formula; case; method; remark; WF [eV]
MnFeAl2; (110) film, about 8 Å thick; r2SCAN meta-GGA; doubtful; 4.6